Simulation summary

crystal; space group; theory; remark; highest phonon wavenumber at q = 0 (without LO–TO splitting) [cm⁻¹]
W2Si3Ge; Amm2; PET-MAD-S 1.6 (machine-learned potential); without LO-TO splitting; 417
orthorhombic Zn5SSe3Te; Imm2; PBEsol; without LO-TO splitting; 291